Formula  System  Functional  Remark  Result
NH$_2$/H-terminated GaN(10$\bar{1}$0) (one NH$_2$ on each top-layer Ga, one H on each top-layer N)  surface Ga atom (bonded to 4 N; 2.7 Å below the surface's top heavy atom; one of 6 alike)  HSE06 ΔSCF on r2SCAN+rVV10 geometries  its lab check passed, but had no case like this  Ga 2p3/2 relative binding energy (substrate line set to zero) 0.23 eV
otherwise Cl-covered Si(001)-2×1  reaction Ge2H6(g) → GeH3* + GeH3* (dissociative adsorption) at the two atoms of one dimer (bare Si and bare Si), 2.36 nm² cell  HSE06-D3(BJ)//r2SCAN+rVV10 with a ωB97M-V cluster correction  r2SCAN+rVV10 missed its lab check on barriers; a lower path may exist  activation energy with respect to the adsorbed reactant 1.02 eV; apparent activation energy (TS relative to the separated reactants) 0.15 eV; energy barrier of the reverse step 2.95 eV
clean p(2×2)-reconstructed Ge(100) surface with asymmetric (buckled) dimers after uptake of 1.6 Br atoms/nm²  reaction HBr(g) → Br(surface) + 1/2 H2(g), 1.28 nm² slab cell  RPBE//r2SCAN+rVV10  r2SCAN+rVV10 missed its lab check on metals  mean reaction energy between zero coverage and this coverage -1.08 eV
aqueous [Ag(CN)$_2$]⁻ ion  linear, singlet, ligand bound by 2 C; ligand, in any protonation state: cyanide  B3LYP-D4/C-PCM with 12 explicit outer waters  -  ⟨r(Ag–C_lig)⟩ 2.064 angstrom; total number of HBs donated to the outer solvating waters 0.00; total number of HBs accepted from the outer solvating waters 4